Simulation summary

| Crystal | Space group | Functional | Remark | Result |
|---|---|---|---|---|
| MgPb2S3 | P3m1 | PET-OMAD-S (machine-learned potential) | without LO-TO splitting | highest-frequency Γ mode without LO–TO splitting 362 cm⁻¹ |
| SrPd2GeP | I4mm | AM05 | - | computed VBM–CBM gap 0.00 eV |